- CuCo2Se3 [C2/m, No. 12]: r2SCAN+rVV10 formation energy -0.25 eV atom⁻¹
- Li4Mn8Fe3AlO16 [P-4m2, No. 115]: hybrid DFT (HSE06) density 3.97 g/cm3, energy relative to the most stable decomposition products 18 meV atom⁻¹
- SrTiCu [P4/nmm, No. 129]: DFT (r2SCAN) volume per atom 26.2 Å³ per atom
- lanthanum yttriate(111) [Ibca, No. 73]: DFT (r2SCAN) ionization energy 5.06 eV
- T2-MgAl2C2(0001): DFT (r2SCAN) surface energy γ 1.36 J/m2
- TiMoMnRu3Ga2(111) [Cmme, No. 67]: DFT-PBEsol surface energy γ 2.45 J/m2
- ZrSi3 [Pmma, No. 51]: DFT (r2SCAN) density 4.14 g/cm3, energy relative to the most stable decomposition products 45 meV atom⁻¹, atomisation energy per atom 5.37 eV atom⁻¹, density of states at the Fermi energy 0.19 per eV per atom
- RbLiMnTe2 [I-4m2, No. 119]: r2SCAN+rVV10 modulus of rigidity 13 GPa, modulus of elasticity 34 GPa
- Mn5Pd3 [Cmmm, No. 65]: DFT (r2SCAN) formation energy -0.37 eV atom⁻¹
- K2Se2O7 [P1, No. 1]: DFT (r2SCAN) formation energy -1.19 eV atom⁻¹
- K3BI6 [C2/m], (111) surface: DFT (r2SCAN) surface energy γ 0.08 J/m2
- TaPtTe3 [P2_1/m, No. 11]: r2SCAN+rVV10 density 10.40 g/cm3, energy relative to the most stable decomposition products 158 meV atom⁻¹, atomisation energy per atom 4.70 eV atom⁻¹, density of states at the Fermi energy 0.44 per eV per atom
- RhZn3Sb3 [P2_1/m, No. 11]: PET-MAD, harmonic, on a structure that the potential relaxed and DFT didn't wavenumber of the lowest-lying q = 0 optical phonon computed with an ML potential (negative for an unstable mode) 42 cm^-1, highest Γ-point phonon frequency without LO-TO splitting (machine-learning potential) 240 cm^-1, minimum phonon frequency over cell-doubling q-points with a machine-learned interatomic potential (negative values denote imaginary frequencies) 23 cm^-1, most negative phonon frequency (MLIP, 0 if no imaginary modes) 0 cm^-1, highest phonon frequency from a machine-learned interatomic potential 240 cm^-1, first moment of the normalised phonon DOS from a machine-learned potential 115 cm^-1
- Cu2VO5 [P-1, No. 2]: hybrid DFT (HSE06) theoretical band gap 2.08 eV
- GeBi2Se [I4/mmm, No. 139], start: HSE06: G₀W₀@HSE06 with spin-orbit coupling class margin from G₀W₀ quasiparticle energies 4.81 eV
- TiSi2N4 [Pnma]: DFT (r2SCAN) density 3.79 g/cm3, energy relative to the most stable decomposition products 160 meV atom⁻¹, atomisation energy per atom 6.00 eV atom⁻¹